Calculated properties

At the LAK on r²SCAN geometries level, a Ga atom (bonded to 4 O; 3.91 Å from the defect) (the lower in coupling of 2 such) at an O vacancy (charge 0; the missing O was bonded to 2 Ga and 1 Zn; nearest metals Ga at 1.6 Å, Ga at 1.6 Å, Zn at 2.0 Å, Zn at 3.8 Å and In at 3.8 Å) in InGaZnO<sub>4</sub> in the amorphous state (remark: such values missed their lab check; a learned potential made the glass) shows a ⁷¹Ga quadrupole coupling C_Q (eQV_zz/h) of -8.4 MHz.